{"compound": "OH-terminated amorphous HfO2 (6.7 OH nm⁻²)", "system": "SnCl4 adsorbed, surface cell area 1.19 nm², p = 10 Pa", "method": "transition-state theory on ωB97M-V//r²SCAN+rVV10", "remark": "not checked against measurements; one patch of a glass that a learned potential made", "log10 of the equilibrium fractional coverage by the intact molecule at 250 °C, ignoring reactions": 0.0}
{"compound": "gas-phase reaction [GaH]2 → 2 GaH", "method": "a collision-limit estimate on r²SCAN-D4//PBE0-D3(BJ)", "remark": "not checked against measurements", "upper-limit estimate of log10(k_∞ / s⁻¹) at T = 200 °C": 0.7, "upper-limit estimate of log10(k_∞ / s⁻¹) at T = 300 °C": 3.3, "upper-limit estimate of log10(k_∞ / s⁻¹) at T = 400 °C": 5.1}
{"compound": "NO on θ = 0.5 ML O (threefold hollows, 2×1) on W(110)", "system": "0.88 intact molecules per nm²", "method": "r²SCAN+rVV10", "E_def(surface) [eV]": 0.24, "energy cost of distorting the adsorbate from its free geometry to its adsorbed geometry [eV]": 2.47, "interaction term of the adsorption energy, with adsorbate and surface in their deformed geometries [eV]": -5.76, "nonlocal dispersion contribution to the adsorption energy [eV]": -0.25, "change in zero-point vibrational energy on adsorption [eV]": 0.05, "harmonic wavenumber of the highest-frequency adsorbate mode [cm^-1]": 757}
{"compound": "clean ruthenium (0001) surface", "system": "reaction Ru(C6H6)(chd) → C12H13Ru* + H* (by C-H scission; Ru(C6H6)(chd) = (benzene)(1,3-cyclohexadiene)ruthenium) at a full inhibitor layer of acetic acid (bound by AcOH → C2H3O2* + ½ H2; 7.6 per nm²), less one molecule per cell,, surface cell area 1.57 nm², p = 10 Pa", "method": "transition-state theory on rev-vdW-DF2//r²SCAN+rVV10", "remark": "not checked against measurements; assumes that the H is carried off; with estimated vibrations", "log10(net TOF / s⁻¹) at 150 °C, without competing reactions": -24.9, "log10(net TOF / s⁻¹) at 250 °C, without competing reactions": -20.4, "log10(net TOF / s⁻¹) at 350 °C, without competing reactions": -17.3}